Relaxed structures from a DFT study of the etch step *NH + HF(g) → F (on 1 Mo) + *NH-H (HF splitting its H-F bond; once the site has reacted with 1 HF) on bare β-Mo2N(001)

They can include metastable forms and reference structures, such as a clean host or a free molecule. Learned potentials proposed many of the starting structures, and made any amorphous part.

A slab (FHMo64N32, net moment 0.1 μB), relaxed in r2SCAN+rVV10 with the first 48 atoms held:
98
Lattice="12.0144 0 0 0 12.0144 0 0 0 22.5" pbc="T T F"
Mo 3.004 0 6
Mo 9.011 0 6
Mo 0 3.004 6
Mo 6.007 3.004 6
Mo 3.004 6.007 6
Mo 9.011 6.007 6
Mo 0 9.011 6
Mo 6.007 9.011 6
N 4.505 1.502 6.111
N 10.513 1.502 6.111
N 1.502 4.505 6.111
N 7.509 4.505 6.111
N 4.505 7.509 6.111
N 10.513 7.509 6.111
N 1.502 10.513 6.111
N 7.509 10.513 6.111
Mo 0 0 6.221
Mo 6.007 0 6.221
Mo 3.004 3.004 6.221
Mo 9.011 3.004 6.221
Mo 0 6.007 6.221
Mo 6.007 6.007 6.221
Mo 3.004 9.011 6.221
Mo 9.011 9.011 6.221
Mo 1.502 1.502 7.975
Mo 7.509 1.502 7.975
Mo 4.505 4.505 7.975
Mo 10.513 4.505 7.975
Mo 1.502 7.509 7.975
Mo 7.509 7.509 7.975
Mo 4.505 10.513 7.975
Mo 10.513 10.513 7.975
N 3.004 0 8.085
N 9.011 0 8.085
N 0 3.004 8.085
N 6.007 3.004 8.085
N 3.004 6.007 8.085
N 9.011 6.007 8.085
N 0 9.011 8.085
N 6.007 9.011 8.085
Mo 4.505 1.502 8.196
Mo 10.513 1.502 8.196
Mo 1.502 4.505 8.196
Mo 7.509 4.505 8.196
Mo 4.505 7.509 8.196
Mo 10.513 7.509 8.196
Mo 1.502 10.513 8.196
Mo 7.509 10.513 8.196
Mo 0.007 0.006 10.127
N 1.5 1.499 10.108
N 7.514 1.501 10.072
Mo 3.012 3.014 10.056
N 4.512 4.512 10.058
N 10.517 4.503 10.071
N 1.502 7.513 10.071
N 7.49 7.49 10.073
N 4.504 10.516 10.071
N 10.5 10.5 10.097
Mo 6.008 0 10.18
Mo 9.007 3.014 10.152
Mo 0.001 6.008 10.18
Mo 5.999 6.001 10.197
Mo 3.014 9.007 10.151
Mo 8.995 8.997 10.156
Mo 2.971 0.004 10.315
Mo 9.022 0 10.297
Mo 0.004 2.971 10.316
Mo 6 2.992 10.301
Mo 2.992 6 10.299
Mo 9.014 6.003 10.303
Mo -0.001 9.021 10.296
Mo 6.002 9.012 10.305
Mo 10.587 1.405 11.931
Mo 4.509 1.524 11.933
Mo 1.527 4.508 11.935
Mo 1.405 10.586 11.932
Mo 7.52 4.5 11.959
Mo 4.497 7.518 11.96
Mo 10.504 7.51 11.953
Mo 7.513 10.505 11.956
Mo 7.497 1.52 12.058
N 2.989 2.987 12.134
Mo 4.544 4.547 12.055
Mo 10.496 4.511 12.056
Mo 1.519 7.498 12.058
Mo 7.522 7.521 12.061
Mo 4.509 10.5 12.057
Mo 10.591 10.589 12.092
Mo 1.371 1.37 12.228
N 9.045 2.966 12.323
N 2.968 9.046 12.32
N 9.047 9.046 12.32
N 0 6.003 12.358
N 6.026 6.026 12.374
N 6.006 12.012 12.359
N 11.946 11.945 13.014
H 11.989 11.989 14.039
F 1.6 1.609 14.127

A slab (F2H2Mo64N32, net moment 0.1 μB), relaxed in r2SCAN+rVV10 with the first 48 atoms held:
100
Lattice="12.0144 0 0 0 12.0144 0 0 0 22.5" pbc="T T F"
Mo 3.004 0 6
Mo 9.011 0 6
Mo 0 3.004 6
Mo 6.007 3.004 6
Mo 3.004 6.007 6
Mo 9.011 6.007 6
Mo 0 9.011 6
Mo 6.007 9.011 6
N 4.505 1.502 6.111
N 10.513 1.502 6.111
N 1.502 4.505 6.111
N 7.509 4.505 6.111
N 4.505 7.509 6.111
N 10.513 7.509 6.111
N 1.502 10.513 6.111
N 7.509 10.513 6.111
Mo 0 0 6.221
Mo 6.007 0 6.221
Mo 3.004 3.004 6.221
Mo 9.011 3.004 6.221
Mo 0 6.007 6.221
Mo 6.007 6.007 6.221
Mo 3.004 9.011 6.221
Mo 9.011 9.011 6.221
Mo 1.502 1.502 7.975
Mo 7.509 1.502 7.975
Mo 4.505 4.505 7.975
Mo 10.513 4.505 7.975
Mo 1.502 7.509 7.975
Mo 7.509 7.509 7.975
Mo 4.505 10.513 7.975
Mo 10.513 10.513 7.975
N 3.004 0 8.085
N 9.011 0 8.085
N 0 3.004 8.085
N 6.007 3.004 8.085
N 3.004 6.007 8.085
N 9.011 6.007 8.085
N 0 9.011 8.085
N 6.007 9.011 8.085
Mo 4.505 1.502 8.196
Mo 10.513 1.502 8.196
Mo 1.502 4.505 8.196
Mo 7.509 4.505 8.196
Mo 4.505 7.509 8.196
Mo 10.513 7.509 8.196
Mo 1.502 10.513 8.196
Mo 7.509 10.513 8.196
N 1.477 1.484 10.082
N 7.513 1.509 10.057
Mo 8.985 3.046 10.12
N 4.5 4.5 10.089
N 10.514 4.502 10.063
N 1.498 7.508 10.071
N 7.508 7.498 10.057
Mo 9.025 8.978 10.129
N 4.497 10.523 10.075
N 10.511 10.51 10.123
Mo 6.011 0.006 10.17
Mo 2.999 2.995 10.191
Mo 6.033 6.009 10.162
Mo 12.01 5.995 10.162
Mo 3.021 8.993 10.177
Mo 2.992 0.015 10.314
Mo 9.022 0.022 10.287
Mo 0.034 3.001 10.314
Mo 6.011 3.013 10.294
Mo 3.001 6 10.295
Mo 9.011 6.006 10.299
Mo 6.007 9.014 10.289
Mo 11.986 8.992 10.307
Mo 12.009 11.993 10.271
Mo 1.469 10.532 11.845
Mo 4.532 1.489 11.938
Mo 4.522 7.497 11.945
Mo 7.483 10.497 11.922
Mo 10.456 1.377 12.001
Mo 7.477 1.533 12.04
Mo 1.497 4.528 11.953
Mo 7.515 4.492 11.965
Mo 10.516 4.492 12.049
Mo 10.517 7.513 11.953
Mo 1.644 1.672 12.092
Mo 4.544 4.534 12.07
Mo 1.538 7.503 12.054
Mo 7.49 7.506 12.051
Mo 4.526 10.459 12.056
Mo 10.392 10.59 12.183
N 9.016 3.004 12.318
N 3.042 8.972 12.349
N 9.003 8.977 12.309
N 3.116 3.111 12.4
N 0.005 6.01 12.35
N 6.034 6.012 12.357
N 6.013 12.003 12.355
N 10.668 0.03 13.451
F 1.413 10.861 13.971
F 1.572 1.111 14.108
H 1.491 11.945 14.116
H 11.027 0.073 14.403

A slab (F2H2Mo64N32, net moment 0.1 μB), relaxed in r2SCAN+rVV10 with the first 48 atoms held:
100
Lattice="12.0144 0 0 0 12.0144 0 0 0 22.5" pbc="T T F"
Mo 3.004 0 6
Mo 9.011 0 6
Mo 0 3.004 6
Mo 6.007 3.004 6
Mo 3.004 6.007 6
Mo 9.011 6.007 6
Mo 0 9.011 6
Mo 6.007 9.011 6
N 4.505 1.502 6.111
N 10.513 1.502 6.111
N 1.502 4.505 6.111
N 7.509 4.505 6.111
N 4.505 7.509 6.111
N 10.513 7.509 6.111
N 1.502 10.513 6.111
N 7.509 10.513 6.111
Mo 0 0 6.221
Mo 6.007 0 6.221
Mo 3.004 3.004 6.221
Mo 9.011 3.004 6.221
Mo 0 6.007 6.221
Mo 6.007 6.007 6.221
Mo 3.004 9.011 6.221
Mo 9.011 9.011 6.221
Mo 1.502 1.502 7.975
Mo 7.509 1.502 7.975
Mo 4.505 4.505 7.975
Mo 10.513 4.505 7.975
Mo 1.502 7.509 7.975
Mo 7.509 7.509 7.975
Mo 4.505 10.513 7.975
Mo 10.513 10.513 7.975
N 3.004 0 8.085
N 9.011 0 8.085
N 0 3.004 8.085
N 6.007 3.004 8.085
N 3.004 6.007 8.085
N 9.011 6.007 8.085
N 0 9.011 8.085
N 6.007 9.011 8.085
Mo 4.505 1.502 8.196
Mo 10.513 1.502 8.196
Mo 1.502 4.505 8.196
Mo 7.509 4.505 8.196
Mo 4.505 7.509 8.196
Mo 10.513 7.509 8.196
Mo 1.502 10.513 8.196
Mo 7.509 10.513 8.196
Mo 0.015 0.004 10.11
N 1.498 1.5 10.101
N 7.512 1.499 10.071
Mo 3.01 3.011 10.096
Mo 9.003 3.016 10.144
N 4.513 4.509 10.059
N 10.515 4.509 10.072
N 1.497 7.519 10.072
N 7.495 7.493 10.07
N 4.497 10.521 10.066
N 10.508 10.5 10.084
Mo 6.005 0.002 10.178
Mo 6.007 5.995 10.19
Mo 12.007 6.021 10.18
Mo 2.991 9.023 10.155
Mo 9.004 8.993 10.153
Mo 9.035 0.009 10.292
Mo 6.002 2.992 10.3
Mo 12.005 2.962 10.307
Mo 2.999 6 10.295
Mo 9.018 6.01 10.304
Mo 0.002 9.021 10.314
Mo 6.005 9.01 10.297
Mo 2.954 11.982 10.334
Mo 4.514 1.52 11.93
Mo 10.564 1.453 11.948
Mo 1.519 4.501 11.94
Mo 7.524 10.512 11.949
Mo 7.519 4.496 11.959
Mo 4.51 7.506 11.953
Mo 10.509 7.515 11.956
Mo 1.492 10.564 12.043
Mo 7.502 1.509 12.058
Mo 4.525 4.529 12.053
Mo 10.51 4.497 12.058
Mo 1.522 7.445 12.059
Mo 7.513 7.525 12.059
Mo 4.554 10.471 12.052
Mo 10.554 10.587 12.075
Mo 1.388 1.377 12.168
N 2.97 2.973 12.193
N 9.042 2.967 12.322
N 2.991 9.005 12.291
N 9.041 9.041 12.322
N 6.027 6.008 12.364
N 12.003 5.993 12.367
N 6.007 12.01 12.36
N 11.907 11.984 12.929
H 11.941 11.973 13.956
F 1.966 1.112 14.189
F 1.992 10.838 14.193
H 2.025 11.919 14.284
